[scalar-relativistic LDA] isolated neutral I–Ta diatomic system, lowest electronic state found, head-on collision, vs. center-of-mass energy (remark: not checked against measurements): r_min(E = 300 eV) = 0.998 Å, r_min(E = 1000 eV) = 0.745 Å, r_min(E = 3000 eV) = 0.550 Å